First-principles data

Gd3NTe3 (Cmce) / r2SCAN+rVV10 / ΔH_f -1.71 eV/atom
BaBi₂O₆ (P3̄1m), (0001) surface plane / r2SCAN meta-GGA / VBM depth below vacuum 5.19 eV